DFT results

Task: estimate the PET-OMat-S+D3(BJ) (machine-learned potential) result for Li2SnWO6 (space group R3) (remark: without LO-TO splitting).
Answer: top optical phonon 844 cm-1

Q: What does PBE+D3(BJ) give for TaWS2Se2 (space group P3m1) ((0001)-plane biaxial strain: -0.8%)?
A: The density of states within about 0.2 eV of the Fermi level is 0.430 states/eV per atom, the energy relative to the unstrained cell is 2.073 meV/atom and the mean in-plane stress, positive in tension is -2.053 GPa.

Q: What does rigid-ion Morse (force field) give for MgZnSiO4 (space group Imma)?
A: The shear modulus (Hill average) is 73.52 GPa and the Young's modulus (Hill average) is 193.7 GPa.

Task: estimate the r2SCAN result for InGaAl2P4 (space group Pm) (under uniaxial strain of -1.5% in the [010] direction).
Answer: volume 21 Å³/atom

Task: estimate the PBE0@PBE result for GaAlBN3 (space group Cmcm).
Answer: computed band gap 4.3 eV

Q: What does PET-OMat-S (machine-learned potential) give for ZrNbTi2Si4 (space group Pmmm)?
A: The lowest optical phonon at the zone centre (negative if imaginary) is -88.44 cm⁻¹.

Task: estimate the LDA result for In2AlGaAsSb3 (space group Amm2) ([001], [010] shear strain component = +1.8%).
Answer: energy relative to the unstrained cell 1.032 meV/atom and shear stress 0.616 GPa

Task: estimate the r2SCAN+rVV10 result for WHfCSi (space group R3m) (remark: doubtful: it includes the strain energy of another functional's geometry).
Answer: energy of formation -0.3 eV/atom